First-principles data

Calculations on a neutral Ge vacancy (site 1 of 3) in Sr2MgPd3Ge4 (space group P-4m2) (30-atom cell) with optB88-vdW yield a DOS within ~0.4 eV of EF of 0.497 states/eV per atom.